DFT results

Compound; Symmetry; Functional; Remark; Energy relative to the I-4 order [meV/atom]
CdHgZn2S4; #40; HSE06; -; 14.37
MgZnSn2As4; #40; r2SCAN; -; 30.28
CuAgAl2Te4; #1; sX-LDA; doubtful: it includes the strain energy of another functional's geometry; 60.49
CuHg2GaS4; Aem2; PBEsol; -; 7.860
Cd4SeSPo2; #39; HSE06; -; 1.177
Cu2ZnGeTe4; #40; HSE12s; doubtful: it includes the strain energy of another functional's geometry; 90.90
Cd2SnGeP4; #42; r2SCAN; doubtful: it includes the strain energy of another functional's geometry; 42.24
MgAg2SnTe4; #39; PBE0-1/3; doubtful: it includes the strain energy of another functional's geometry; 8.130